DFT results

We ran PBEsol on HSE06 geometries on a substitutional titanium impurity at the silicon site adjacent to a nitrogen monovacancy in β-Si3N4 (charge -2, spin 1/2, on the N site with 3 Si at a mean 1.74 Å, about Cs symmetry, nucleus: Si with 4 N at 1.67 to 1.76 Å, 3.2 Å from the atom with the most spin, mean of 2 alike) (remark: the isotropic part lacks core polarization) and found that its isotropic hyperfine constant a(²⁹Si) is -6.63 MHz and its b(²⁹Si) (A∥ = a + 2b) is -0.45 MHz. When the 180-degree domain wall lying in (010) in ferroelectric Pca21 ZrO2 (with the tetragonal pattern kept and the polar layers in register, strained across the polar axis by +1.5% along a and 0% along b) is calculated with r2SCAN+rVV10 (remark: not checked against measurements), the domain-wall energy is 303.5 mJ/m², the wall-migration barrier for the entire wall advancing one step, each O staying in its own cation tetrahedron is 19.1 mJ/m², the 0 K critical field Ec for uniform domain wall translation without oxygen leaving its cation tetrahedron is 1.6 MV/cm, the change in polarization across the wall, with oxygen staying in its cation tetrahedron is 101.4 μC/cm2 and the expansion perpendicular to the domain wall is 10 pm.